Calculated properties

Calculations on TaNbAsSb (Imm2) with PET-OMAD-S (machine-learned potential) yield a minimum optical phonon frequency ω_min at the Γ point (imaginary modes negative) of 112.9 cm⁻¹.
Calculations on orthorhombic Al2GaNP2 (Imm2) with PET-OMAD-S (machine-learned potential) yield a minimum optical phonon frequency ω_min at the Γ point (imaginary modes negative) of 130.6 cm⁻¹.